Calculated properties

Crystal  Symmetry  System  Method  Remark  Result
amorphous Ga-Zn oxide (Ga:Zn = 1:2)  -  O atom (bonded to 2 Ga and 1 Zn; 3.29 Å from the defect) at an O vacancy (charge 0; the missing O was bonded to 1 Ga and 3 Zn; nearest metals Zn at 1.4 Å, Ga at 1.7 Å, Zn at 2.5 Å, Zn at 2.7 Å and Zn at 2.8 Å)  r²SCAN  not checked against measurements; a learned potential made the glass; with the core hole its sign may differ  initial-state oxygen 1s core-electron binding energy minus its mean value in the film without defects 0.21 eV; initial-state O 1s core-level binding energy shift relative to the same atom in the defect-free structure -0.09 eV
tetragonal HfSiO4  I4_1/amd, no. 141  substitutional Al on the Si site paired with substitutional Ti on the Hf site, charge -1, atom: Ti with 8 O at 1.89 to 2.29 Å, part of the defect  r²SCAN  -  ground-state Bader charge of Ti 2.38 e
amorphous GeSe2  -  one N2 molecule, at one cell's bottleneck, centred 2.02 Å from the nearest atom of the undisturbed glass, closest contact N to Se 3.01 Å, at the transition state  r2SCAN+rVV10  a learned potential made the glass  atoms-in-molecules (AIM) net molecular charge -0.07 e; bond distance within the molecule 1.114 angstrom; max. glass-atom displacement 1.13 angstrom; energy cost of deforming the glass 0.53 eV
the gas-phase dissociative electron attachment e⁻ + SeH(hmds) → SeH + hmds⁻  -  hmds: bis(trimethylsilyl)amido  ωB97M-V//ωB97X-D3(BJ)  not checked against measurements  0 K thermochemical threshold energy -0.08 eV
the gas-phase dissociative ionization e⁻ + YCl2(NiPr2) → YCl2⁺ + NiPr2 + 2 e⁻  -  -  PBE0-D3(BJ)//ωB97X-D3(BJ)  not checked against measurements  0 K thermochemical threshold energy 10.38 eV
a-SiO2 surface at a coverage of 4.1 OH/nm²  -  band of the Si-O stretch of OH bonded to Si (mixed with the motion of the slab's own bonds; the lower in wavenumber of 2 such; one mode per cell) at the reacting site after the step O-H* + O-HfI3* → (O)2HfI2* + HI (earlier: HfI4 binds at O-H and loses I as HI), 1.5 nm² per periodic cell  rev-vdW-DF2  such values missed their lab check in r2SCAN+rVV10; one small patch, and a learned potential made the glass; the product may have lower forms  harmonic normal-mode frequency 923 cm-1
hydroxylated β-Ga2O3(010) surface (5.8 terminal OH nm⁻², 5.8 bridging OH nm⁻²)  -  reaction O-H* + Ga(NEt2)3 → O-Ga(NEt2)2* + HNEt2 (first ligand exchange), in-plane supercell area 1.37 nm²  RPBE//r2SCAN+rVV10  not checked against measurements; other bonds change too  energy of reaction between isolated reactants and isolated products 0.95 eV; energy needed to release the adsorbed product into the gas phase 0.14 eV
gas-phase DEA channel Nb(SiH3)Cl4 + e⁻ → NbCl4 + SiH3⁻  -  -  CCSD(T)//ωB97X-D3(BJ)  not checked against measurements  0 K thermochemical threshold energy 0.08 eV
ordered Hf0.5Zr0.5O2  Pc, no. 7  substitutional Y on the Zr site, total magnetic moment 2 μB for q = +1 and 1 μB for q = 0  HSE06  the same atoms are lower as another defect; from an extrapolated curve; such values missed their lab check  lattice relaxation energy in charge state +1, starting from the relaxed structure of charge state 0 0.96 eV; S (q = +1, from the q = 0 geometry) 27
a-HfO2 on a-In3GaZn2O8  -  O atom (bonded to 2 Al at 1.78 to 1.82 Å and 1 Zn at 1.88 Å; bonded to the added Al; 1.2 Å into the amorphous HfO2 from the interface) at an O vacancy with 2 Al in place of 2 Hf beside it (charge 0; 1.1 Å into the amorphous HfO2 from the interface) in a stack  r2SCAN ΔSCF on HSE06 geometries  atoms' shifts narrowly missed their lab check; one small model of the interface; includes a wider rearrangement of the stack; atoms move off their sites  O 1s core-level shift relative to the same atom in the defect-free structure -0.11 eV
CHF3 on amorphous HfO2 (6.7 F per nm²)  -  molecularly adsorbed at 0.84 per nm²  r2SCAN+rVV10  one small patch, and a learned potential made the glass; the surface is metastable, as it has a lower form  shortest bond from adsorbate F to surface Hf 2.52 angstrom; largest change in carbon-fluorine bond length on adsorption 0.043 angstrom; largest change in carbon-hydrogen bond length on adsorption -0.003 angstrom
fluorine-passivated Si(100)-2×1 surface with a single F on every dimer atom  -  Sn atom (bonded to 4 N) of intact adsorbed Sn(NMe2)4, adsorbed at a surface density of 0.85 × 10¹⁴ per cm²  HSE06 ΔSCF on r2SCAN+rVV10 geometries  its lab check passed, but had no case like this; its calibration, in a metal, may not carry over; at best metastable, as a reacted form is lower; less sure, as electrons probably drifted into a level that the hole pulls down  binding energy E_b of the tin 3d5/2 level with respect to the vacuum level of the surface without adsorbates (calibrated to one measured line) 492.99 eV
CH3Br* on Si-terminated Mo5Si3(110)  -  -  detailed balance with unit sticking on rev-vdW-DF2  this method missed its lab check on binding energies  lg(k_des/s⁻¹) at T = 200 °C 9.4; lg(k_des/s⁻¹) at T = 300 °C 10.4; lg(k_des/s⁻¹) at T = 400 °C 11.0
hexagonal Ti2AlC  P6_3/mmc, no. 194  Cr diffusing by the vacancy mechanism, Al-site substitutional–vacancy pair, vacancy also on the Al site  RPBE on r2SCAN geometries  the same calculation in r2SCAN missed its lab check  diffusion activation energy at constant vacancy concentration 0.72 eV
sublimation 1/3 Ni3(hfac)6(s) → NiC10F12H2O4(g)  -  disordered molecular crystal modeled as ordered, space group P21/c, 4 formula units in the primitive cell  rev-vdW-DF2  this method missed its lab check on differences between like compounds; this functional's sublimation energies depend on the pseudopotentials  sublimation energy excluding zero-point and thermal contributions 59.4 kJ/mol; Δ_subH at 298 K (approximated by static Δ_subE − 2RT) 54.4 kJ/mol
4H-SiC  P6_3mc, no. 186  substitutional Sc on the Si site paired with a native C interstitial, 4H polytype, charge 0, spin 1/2, on the quasi-cubic site of Si, about Cs symmetry, nucleus: C with 1 C at 1.29 Å, 1 Si at 1.75 Å and 1 Sc at 2.18 Å, part of the defect, 1.29 Å from the atom with the most spin  HSE06  -  isotropic HFCC for ¹³C 23.9 MHz; axial component b of the carbon-13 hyperfine tensor (A∥ = a + 2b) 22.8 MHz; Voronoi spin population of the atom 0.227 electrons; N_s↑ − N_s↓ in the atom's PAW sphere 0.007 electrons; l = 1 component of the spin population in the atom's PAW sphere 0.107 electrons